Calculations on Sr3CoFeO7 [I4mm, tetragonal] with r2SCAN+U (remark: the magnetic order is undecided) yield a magnetic moment per atom of 0.6 μB per atom. Calculations on P4S3 [R3m] with r2SCAN+rVV10 yield a magnetic moment per atom of 0.0 μB per atom. With r2SCAN meta-GGA, we obtain for CoNi2Pt [I4/mmm] a magnetic moment per atom of 1.0 μB per atom. With r2SCANh, we obtain for LiNbO3-type zinc metatitanate [R3c, rhombohedral] a magnetic moment per atom of 0.0 μB per atom. Calculations on NdBi2O4Br [P4/mmm, tetragonal] with r2SCAN meta-GGA (remark: 4f moments left out) yield a magnetic moment per atom of 0.0 μB per atom. Calculations on Cs2LiAlF6 [R-3m, rhombohedral] with r2SCAN meta-GGA yield a magnetic moment per atom of 0.0 μB per atom. With DFT (PBE), we obtain for CaSnN2 [R-3m, rhombohedral] a magnetic moment per atom of 0.0 μB per atom. With r2SCAN meta-GGA, we obtain for RbKSrWO5 [Ama2, orthorhombic] a magnetic moment per atom of 0.0 μB per atom. Calculations on Mg3CrS4 [Pm-3m, cubic] with r2SCAN meta-GGA yield a magnetic moment per atom of 0.5 μB per atom. Calculations on caesium thiocyanate [Cm, monoclinic] with r2SCAN meta-GGA yield a magnetic moment per atom of 0.0 μB per atom. Calculations on Ir9Si [P4/m, tetragonal] with r2SCAN meta-GGA yield a magnetic moment per atom of 0.0 μB per atom. Calculations on NaFe5WO11 [P63mc, hexagonal] with r2SCAN+U yield a magnetic moment per atom of 0.0 μB per atom. Calculations on Cs2NaCu3F12 [C2, monoclinic] with r2SCAN meta-GGA yield a magnetic moment per atom of 0.0 μB per atom. Calculations on K2HfSb2 [Ibam] with r2SCAN meta-GGA yield a magnetic moment per atom of 0.0 μB per atom. In experiments on MnCr2O4 (Fd-3m), the saturation moment per atom is 0.171 μB (spinel, 4 K). Calculations on manganochromite (manganese(II) chromite) with DFT (PBE) yield a magnetic moment per atom of 0.0 μB per atom. With r2SCAN meta-GGA, we obtain for potassium iron disulfide [C2, monoclinic] a magnetic moment per atom of 0.0 μB per atom. Calculations on RbSbF6 [R-3] with HSE06 hybrid DFT yield a magnetic moment per atom of 0.0 μB per atom. Calculations on Na6Au7 [R-3m, rhombohedral] with r2SCAN meta-GGA yield a magnetic moment per atom of 0.0 μB per atom. With r2SCAN meta-GGA, we obtain for YAu2Ge2 [P4/nmm, tetragonal] a magnetic moment per atom of 0.0 μB per atom. With r2SCAN meta-GGA, we obtain for LiGdCuI5 [P-1] (remark: the magnetic order is undecided) a magnetic moment per atom of 0.9 μB per atom. Calculations on Fe4(OH)3Br5 [P1, triclinic] with r2SCAN meta-GGA (remark: the magnetic order is undecided) yield a magnetic moment per atom of 0.5 μB per atom. With r2SCAN meta-GGA, we obtain for K3VO4 [Cmc21] a magnetic moment per atom of 0.0 μB per atom. With r2SCAN+rVV10, we obtain for PaAg2 [R-3m, rhombohedral] a magnetic moment per atom of 0.0 μB per atom. With r2SCAN meta-GGA, we obtain for Ca6AuN3Br2 [P-3m1, trigonal] a magnetic moment per atom of 0.0 μB per atom. Calculations on LaNi2Ru3 [P6/mmm, hexagonal] with DFT (PBEsol) yield a magnetic moment per atom of 0.0 μB per atom. With r2SCAN meta-GGA, we obtain for AcPtIn2 [Cmcm, orthorhombic] a magnetic moment per atom of 0.0 μB per atom. Calculations on K6Mn2Mo5O20 [P1, triclinic] with r2SCAN+U yield a magnetic moment per atom of 0.0 μB per atom. Calculations on Fe5Ti3O14 [Cm] with r2SCAN+U yield a magnetic moment per atom of 0.0 μB per atom. Calculations on Cs4EuSi2Te6 [P1] with DFT (PBE) yield a magnetic moment per atom of 0.5 μB per atom. Calculations on Y2SnS4 [Fd-3m, cubic] with r2SCAN meta-GGA yield a magnetic moment per atom of 0.0 μB per atom. Calculations on RbLuW2O8 [I-4] with HSE06 hybrid DFT yield a magnetic moment per atom of 0.0 μB per atom. Calculations on Ba3Ga4O9 [C2, monoclinic] with r2SCAN meta-GGA yield a magnetic moment per atom of 0.0 μB per atom.